Formula; Space group; System; Functional; Result
tetragonal Ti2Mn2Ir2GaSi; P-4m2; Al atom occupying a Si lattice site, 1 of 4 replaced; PBEsol; "lattice constant a 4.185 Å; lattice constant c 5.928 Å; mean distance from the doped site to its 8 nearest neighbours 2.573 Å; change in volume per atom 0.688 %"
tetragonal NbRu2Pt; P4/mmm; -; r2SCAN; "lattice constant a 3.918 Å; lattice constant c 3.848 Å"